{"compound": "lithium tantalum niobium oxide (Li2TaNbO6)", "space_group": "P4/m", "method": "DFT-PBEsol", "E_f [eV/atom]": -2.6}